First-principles data

Formula, Symmetry, Case, Theory, Remark, Result, observed
Ag3CuNi2Sn2, "Amm2, #38", -, PET-OMat-S (machine-learned potential), without LO-TO splitting, highest zone-center phonon frequency 192 cm⁻¹, -
Al4TeSe2S, -, "sheet, +1.5% in-plane biaxial strain", PBE, doubtful, electron affinity 3.94 eV, -
Hf3Nb2WN6, "Cmmm, #65", pressurized to 10 GPa, PBEsol, -, lattice constant a 4.381 Å; lattice constant b 13.11 Å; lattice constant c 4.386 Å; density 13.04 g/cm³; mean distance to the nearest neighbour 2.178 Å; shortest distance from N to its first shell of neighbours 2.158 Å, -
BaCaZr2O6, Cmmm, -, PBEsol, -, theoretical band gap 3.06 eV, -
Mo2S3Se, "P3m1, #156", "(0001) biaxial strain, ε = +3%", PBEsol, doubtful: the gap is so narrow that the bands may be inverted, hole mass (harmonic mean over directions) 0.647 m_e, -
In2SeS, "P-6m2, #187", -, PBE+D3(BJ), -, bulk modulus 28 GPa, -
spinel MgRh2O4, -, [001] axis strained uniaxially by -1%, HSE06@PBE, "doubtful: the step to a band edge, which was taken from another method's bands, may not hold here", theoretical band gap 2.92 eV, -
CuPt-type InGaAs2, -, [0001] axis strained uniaxially by +1%, vdW-DF-cx, -, volume 26.5 Å³ per atom, -
TiTaSiGe, Pmmm, -, MACE-MPA-0 (machine-learned potential), -, formation energy -0.32 eV per atom, -
PdCoNi6, "R-3m, #166", -, SevenNet-l3i5 (machine-learned potential), -, lowest optical phonon at the zone centre (negative if imaginary) 72.51 cm⁻¹, -
GeSi3, "Pmn21, #31", "(001) biaxial strain, ε = +0.75%", PBEsol, -, lowest optical phonon at the zone centre (negative if imaginary) 97.27 cm⁻¹, -
BSbO4, I-4, -, rSCAN, -, mean electron effective mass 0.58 electron masses, -
WMo, "Cmmm, #65", -, PBEsol, -, lattice constant a 3.143 Å; lattice constant b 4.456 Å; lattice constant c 4.431 Å; density 14.97 g/cm³; mean distance to the nearest neighbour 2.716 Å, -
CdZnS2, "P3m1, #156", -, PBE, doubtful, mean electronic relative permittivity 6.106; long-wavelength refractive index (mean over directions) 2.471, -
TaNb4N5, "Cm, #8", [001] axis strained uniaxially by -2%, PET-MAD-S 1.6 (machine-learned potential), -, volume 10.8 Å³ per atom, -
tetragonal BaO2, "I4/mmm, #139", -, r²SCAN, -, mean electron effective mass 0.57 electron masses, -
HfPtSe4, "C2/m, #12", "(100) biaxial strain, ε = +1%", rev-vdW-DF2, -, "energy relative to the unstrained cell 1.427 meV/atom; mean in-plane stress, positive in tension 1.017 GPa", -
TaW4GeSi9, I4mm, "+1% biaxial strain in the (001) plane, other dimensions held", PBE, -, "density of states within about 0.4 eV of the Fermi level 0.203 states/eV per atom; energy relative to the unstrained cell 4.204 meV/atom; mean in-plane stress, positive in tension 4.725 GPa", -
SnPtS4, P2/m, -, PBEsol, -, hole mass (harmonic mean over directions) 0.446 m_e, -
ZrSnS4, "P-3m1, #164", -, PBE+D3(BJ), -, volume 22.2 Å³ per atom, -
W4S7Se, "Pm, #6", -, PBE+D3(BJ), -, density 8.109 g/cm³; mean distance to the nearest neighbour 2.417 Å; lattice constant a 5.486 Å; lattice constant b 3.169 Å; lattice constant c 12.23 Å; β of the conventional cell 90.02 °, -
alpha-LiFeO2-type LiInO2, -, "(001) biaxial strain, ε = -1.5%", PBEsol+D3(BJ), -, volume 10.6 Å³ per atom, -
WSSe, -, "sheet, -1.2% in-plane biaxial strain", r²SCAN, -, "energy relative to the unstrained cell 4.999 meV/atom; mean in-plane stress, positive in tension -2.173 N/m", -
Ag2SeBr6, "Fm-3m, #225", -, PBE, doubtful, hole mass (harmonic mean over directions) 1.065 m_e, -
Cu, Fm-3m, -, PBE, -, density of states within about 0.2 eV of the Fermi level 0.305 states/eV per atom; mean Fermi velocity 10.88 10⁵ m/s; shear modulus (Hill average) 49.73 GPa; Young's modulus (Hill average) 133.3 GPa; elastic constant C11 173.2 GPa; elastic constant C12 121.9 GPa, "shear modulus 45 GPa (fcc), Young's modulus 129.8 GPa (isotropic), C11 166.1 GPa (fcc, single crystal, 298 K), C12 121 GPa (fcc, single crystal, 298 K)"
HfSn3O8, "P-42m, #111", -, HSE06@PBE, -, theoretical band gap 3.39 eV, -
AsAlNSb, "P3m1, #156", in the InAlNSb lattice, PBEsol, -, mean distance to the nearest neighbour 2.166 Å; mean distance from the As site to its 3 nearest neighbours 2.252 Å, -
CdZn2O3, "P3m1, #156", -, optB86b-vdW, doubtful: the gap is so narrow that the bands may be crossed or inverted, theoretical smallest direct gap 0.024 eV, -
ZrVSiGe, Pmm2, on the lattice of ZrTiSiGe, PBEsol, -, mean distance to the nearest neighbour 2.626 Å; mean distance from the V site to its 10 nearest neighbours 2.764 Å, -
Ge2InGaSe5, "P3m1, #156", -, r²SCAN, doubtful, density of states within about 0.2 eV of the Fermi level 0.062 states/eV per atom, -
TiF, Fm-3m, at 10 GPa, PBE, doubtful: it includes the strain energy of another functional's geometry, enthalpy relative to the P42/mmc structure 450.3 meV/atom, -
SnO2, "Fd-3m, #227", -, PBE, -, bulk modulus 76 GPa, SnO2 (P42/mnm): bulk modulus 205 GPa